the gas-phase dissociative ionization e⁻ + YH(NEtMe)2 → YH(NEtMe)⁺ (rearranged) + NEtMe + 2 e⁻
functional: PBE0-D3(BJ)//ωB97X-D3(BJ)
remark: not checked against measurements
thermochemical threshold energy at 0 K: 8.91 eV

gas-phase dissociative ionization e⁻ + Fe(iPr-amd)2 → Fe(iPr-amd)⁺ + iPr-amd + 2 e⁻, iPr-amd: N,N'-diisopropylacetamidinato
functional: r2SCAN-D4//ωB97X-D3(BJ)
remark: not checked against measurements
thermochemical threshold energy at 0 K: 9.80 eV

dissociative ionization of gaseous Fe(CO)4(N2) by electron impact to give Fe(CO)3(N2) + CO⁺ + 2 e⁻
functional: ωB97M-V//ωB97X-D3(BJ)
remark: the double hybrid and the other functionals disagree
thermochemical threshold energy at 0 K: 15.26 eV

gas-phase dissociative ionization e⁻ + Fe(cod) → Fe + cod⁺ + 2 e⁻, cod: 1,5-cyclooctadiene
functional: B2GP-PLYP-D3(BJ)//ωB97X-D3(BJ)
remark: not checked against measurements
thermochemical threshold energy at 0 K: 8.96 eV

gas-phase dissociative ionization e⁻ + ScCp2H → ScCpH⁺ + Cp + 2 e⁻
functional: PBE0-D3(BJ)//ωB97X-D3(BJ)
remark: not checked against measurements
thermochemical threshold energy at 0 K: 10.18 eV

gas-phase ion-pair formation e⁻ + ScCp2(SiH3) → ScCp(SiH3)⁺ + Cp⁻ + e⁻
functional: PBE0-D3(BJ)//ωB97X-D3(BJ)
remark: not checked against measurements
thermochemical threshold energy at 0 K: 8.65 eV

gas-phase ion-pair formation e⁻ + WCl5·C5H5N → [WCl4·C5H5N]⁺ + Cl⁻ + e⁻, py: pyridine
functional: PBE0-D3(BJ)//ωB97X-D3(BJ)
remark: not checked against measurements
thermochemical threshold energy at 0 K: 6.49 eV

Br⁺ fragment ion production via e⁻ + WClBr4 → WClBr3 + Br⁺ + 2e⁻ in the gas phase
functional: CCSD(T)//ωB97X-D3(BJ)
remark: not checked against measurements; some of this molecule's thresholds have a large triples correction
thermochemical threshold energy at 0 K: 13.70 eV